Computed values

* amorphous SiO₂ slab with an areal density of 4.1 OH per nm², etch step (*O)SiF3 + HF(g) + HF(g) → *OH + HF(g) + SiF4(g) (HF breaking the last Si-O back bond, with a second HF as the proton's relay; once the site has reacted with 2 HF), at a site where one Si atom starts bonded to F at 1.56, F at 1.57, F at 1.57, O at 1.60 Å, 1.45 nm² cell: HSE06-D3(BJ)//r2SCAN+rVV10 (remark: not checked against measurements; one patch of a glass that a learned potential made; one site of one small amorphous model; the surface is metastable, as it has a lower form) initial-state coadsorption energy E_coads for both molecules (negative values indicate binding) -0.91 eV, energy of reaction between the separated reactants and the separated products 0.01 eV, reaction energy from the separated reactants to the separated products, at the best site found -0.16 eV, energy of the adsorbed product state with respect to the separated reactants -0.76 eV